Ti6Sn5 [Immm] / DFT-r2SCAN / N(E_F): 0.67 per eV per atom